Crystal & Case & Theory & Remark & Mean length of the stretching bonds [Å] & Cartesian force constant between the bond's two atoms (along the bond) [eV/Å²] \\
\hline
α-cristobalite SiO2(101) with 4.9 single silanols per nm² & band of the O-H stretch of OH bonded to Hf (the higher in wavenumber of 2 such; one mode per cell) at the reacting site after the step Hf-O-H* + SiCl4 → Hf-O-SiCl3* + HCl (earlier: HfCl4 binds at O-H and loses Cl as HCl, then H2O replaces the grafted group's Cl with OH, releasing HCl (three times)), 1.6 nm² cell & r²SCAN+rVV10 & the product may have lower forms & 0.958 & 51.4 \\
(2×1)-reconstructed Si(100) surface with each dimer capped by one NH₂ and one H and all NH₂ on the same side of the row & band of the antisymmetric Mo-O stretch of O bonded to Mo (one mode per cell) at the reacting site after the step N-H* + MoO2Cl2 → N-MoO2Cl* + HCl, 1.2 nm² cell & r²SCAN+rVV10 & the product may have lower forms & 1.700 & 46.3 \\